Simulation summary

a free-standing (110) film of 4 cation layers cut from rutile (P42/mnm) SnO2, 2×1 cell, with 4 HF taken up on each face per 43 Å² cell by r²SCAN+rVV10 (remark: not checked against measurements) => surface stress σs parallel to the 6.40 Å side of the cell (+ tensile, − compressive) 0.17 N/m, surface stress perpendicular to the 6.40 Å cell edge (tensile positive) 0.36 N/m, magnitude of the surface stress fxy (x along the 6.40 Å cell edge) 0.00 N/m